Computed values

compound; space group; system; method; remark; WF [eV]
AgAu₈Pd₂; -; (110) slab, film thickness ~8 Å, plane indexed on the ordered lattice; vdW-DF-cx; -; 4.9
tetragonal IrLaGe₂Si(100) slab; I4mm; film thickness 6.6 Å; r²SCAN; -; 4.1
MnFe2Ni3; Amm2; (010) surface, 5.2 Å film; GGA-PBEsol; -; 4.6
orthorhombic AlPtCa(010) slab; Pbcm; film thickness 15.1 Å; r²SCAN; -; 3.3
Nb3WSe8; -; sheet; TM; -; 5.5
Ta2AlC MAX phase; P63/mmc; (10-10) surface, 5.3 Å film; r2SCAN+SOC; -; 4.4
tetragonal Al₃Co₄Fe(110) slab; P4/mmm; film thickness 10.0 Å; r²SCAN; doubtful; 4.9
Zn₆AgAu₈; -; (0001) slab, thickness t ≈ 11 Å (ordered-cell indices), Cu substitution at the outermost Au sites; GGA-PBEsol; doubtful: the k-mesh, or the interpolation on it, may be too coarse; 4.6
orthorhombic Pd₂MgAs(100) slab; Cmcm; film thickness 8.3 Å; mBEEF; -; 4.5
SrCaGa2; Amm2; (010) surface, 8.5 Å film; HSE; -; 2.7
AlHf₂C MAX phase(101̄0) slab; P6₃/mmc; film thickness 11.2 Å; HSE; -; 3.8
Ru₅W; -; (101̄0) slab, film thickness ca. 8 Å, Miller–Bravais indices {11-20} in the hexagonal parent, Co substitution at the outermost Ru positions; LDA; -; 4.7